formula  symmetry  system  functional  remark  formation energy E_f [eV]
monoclinic Y2Sc3InN6  P2/m  neutral N vacancy (next to 1 In, 3 Sc and 2 Y), 24-atom supercell, elemental reference states  optB88-vdW  doubtful: it includes the strain energy of another functional's geometry  3.13